First-principles data

r2SCAN predicts that monoclinic Ti3Te4 [No. 12] (remark: doubtful: it includes the strain energy of another functional's geometry) has a formation enthalpy of -0.82 eV per atom.
TASK predicts that orthorhombic SiTe (silicon monotelluride) [No. 36] (+1.5% [001] uniaxial strain, lateral dimensions fixed) has a harmonic average of the effective mass of holes over crystal directions of 0.691 mₑ.